First-principles data

compound & case & method & remark & E_f/adsorbate (mean) at 9.9 per nm², gas references CH4, H2O and H2 [eV] \\
\hline
CH3O adlayer on the Si-terminated Mo5Si3(110) surface & in-plane cell area 1.01 nm² & r²SCAN+rVV10//rev-vdW-DF2 & not checked against measurements; the surface itself rearranges & 0.46 \\